DFT results

When a MoS2 6-layer with stacking sequence AbA/BcB/AbA/CaC/BcB/CaC (bottom-up stacking notation, uppercase anions) is calculated with HSE06 on r2SCAN+rVV10 geometries (remark: not checked against measurements), the share of the conduction band minimum on layer 5 from the bottom is 100 % and the share of the conduction band minimum on layer 6 from the bottom is 0.00 %.